{"compound": "In2AsPS6", "space_group": "Imm2", "method": "HSE06", "mixing enthalpy with respect to Immm InPS3 and Immm InAsS3 [meV per atom]": 1.293}